r²SCAN predicts that Cu2 Ga2 Mg1 Sr1 in P-3m1 (in the unit cell of SrMgAu2Ga2) has a resistivity times mean free path, ρλ (along c) of 69.48 10⁻¹⁶ Ω m².